Calculated properties

Ga2NP(11-20) surface in #160, 3.6 Å film by PET-OMat-S (machine-learned potential) -> surface energy per unit area 0.4 J/m^2
pyrite-type CdS2(001) surface, 6.3 Å film by CHGNet 0.3.0+D3(BJ) (machine-learned potential) -> surface energy per unit area 0.4 J/m^2
anatase-type ZrO2 in I41/amd, (110) surface, 4.2 Å film by PBE (remark: doubtful: it includes the strain energy of another functional's geometry) -> surface energy per unit area 1.7 J/m^2 [experimental value: ZrO2 (monoclinic, P21/c): mean surface energy = 1.9 J/m² (surface enthalpy, derived from experimental data)]
GeSiO4(100) surface in #4, 13.2 Å film by PBE -> surface energy per unit area 1.5 J/m^2
alpha-cristobalite silicon(IV) oxide(100) surface, 7.4 Å film by non-SCC DFTB (tight binding) -> surface energy per unit area 0.6 J/m^2 [experimental value: SiO2 (amorphous): mean surface energy = 0.27 J/m² (surface enthalpy)]
KIn2Ga2 in I4/mmm, (100) surface, 6.9 Å film by PBE (remark: doubtful: it includes the strain energy of another functional's geometry) -> surface energy per unit area 0.4 J/m^2
chalcopyrite-type LiPN2(110) surface, 8.1 Å film by PBE+D3(BJ) (remark: doubtful: it includes the strain energy of another functional's geometry) -> surface energy per unit area 2.4 J/m^2
TaWMo in Fmm2, (010) surface, 4.6 Å film by PBE -> surface energy per unit area 2.8 J/m^2
rocksalt lead monoselenide(001) surface in #225, 6.1 Å film by PBEsol -> surface energy per unit area 0.2 J/m^2
elemental silicon-II(001) surface, 4.6 Å film by r²SCAN (remark: doubtful: it includes the strain energy of another functional's geometry) -> surface energy per unit area 0.9 J/m^2 [experimental value: Si (Fd-3m): surface energy = 1.23 J/m² ({111} implied)]
γ-molybdenum monocarbide(11-20) surface, 8.7 Å film by PET-OMat-S (machine-learned potential) -> surface energy per unit area 3.5 J/m^2
nickel monoaluminide(110) surface in #198, 9.8 Å film by PBE -> surface energy per unit area 2.1 J/m^2
Cu2NiSn(100) surface in #40, 8.6 Å film by PBE -> surface energy per unit area 1.0 J/m^2
ZnWO4 in P2/c, (010) surface, 5.8 Å film by PBE -> surface energy per unit area 0.2 J/m^2
CoCu(11-20) surface in #187, 3.7 Å film by PBEsol -> surface energy per unit area 2.3 J/m^2
CaMg2Sb2(0001) surface in #164, 22.7 Å film by PBE -> surface energy per unit area 0.5 J/m^2
δ-tungsten mononitride(11-20) surface, 7.1 Å film by PBEsol -> surface energy per unit area 2.2 J/m^2
Al2NP(11-20) surface in #160, 10.3 Å film by PET-OMat-S (machine-learned potential) -> surface energy per unit area 0.3 J/m^2
Pb2TeSe(110) surface in #26, 12.9 Å film by PBEsol (remark: doubtful) -> surface energy per unit area 0.1 J/m^2
LiMg2Sn(010) surface in #8, 6.5 Å film by LDA -> surface energy per unit area 0.7 J/m^2
Al5PAs4(100) surface in #119, 6.0 Å film by PBEsol -> surface energy per unit area 0.9 J/m^2
Ti2IrNiGe2(100) surface in #31, 5.8 Å film by r²SCAN -> surface energy per unit area 2.2 J/m^2
hexagonal close-packed elemental ruthenium(10-10) surface, 9.3 Å film by AM05 (remark: doubtful: it includes the strain energy of another functional's geometry) -> surface energy per unit area 3.6 J/m^2
distrontium nitride(11-20) surface in #166, 3.8 Å film by r2SCAN+D3(BJ) (remark: doubtful: it includes the strain energy of another functional's geometry) -> surface energy per unit area 0.6 J/m^2